Simulation summary

When the asymmetric 33° grain boundary (-1 -4 5 14)/(-1 -5 6 13) in hcp Ru is calculated with r2SCAN + Landauer transport (remark: this method missed its lab check), the specific resistance is 0.683 fΩ m², the mean electron reflection probability (incident from the (-1 -4 5 14) grain) is 54.4 %, the mean electron reflection probability (incident from the (-1 -5 6 13) grain) is 54.7 % and the Landauer conductance per area is 0.7986 ×10¹⁵ S/m².